[r2SCAN+rVV10] clean Rh(111), surface Rh atom (bonded to 9 Rh, and to O of the adsorbate; 0.1 Å above the adsorbate-free surface's top heavy atom) beside intact adsorbed acetic acid, surface concentration Γ = 1.01 nm⁻²: length of the shortest rhodium–rhodium bond = 2.70 Å, largest bonded Rh–Rh distance = 2.72 Å, rhodium–oxygen bond distance to the adsorbate = 2.12 Å